Calculated properties

* substitutional Li on the W site in amorphous W39Si23N38, averaged over sites: PBEsol on r2SCAN geometries (remark: not checked against measurements; a learned potential made the glass; sites were chosen for an easy hop of the host's atom) ΔE‡ for the hop into a neighboring W vacancy 0.25 eV